First-principles data

Compound, Symmetry, Functional, Result
Ti2VAlC2, P3m1, MACE-MPA-0 (machine-learned potential), mean atomic volume 12.1 Å³/atom
NiCu, Pm-3m, HSE06, magnetic moment 0.33 μ_B/atom
BaAu2AlGe, F222, HSE06, mean atomic volume 23.1 Å³/atom
hafnium monosulfide (HfS), P6_3/mmc, PET-MAD-S 1.6 (machine-learned potential), mean atomic volume 16.9 Å³/atom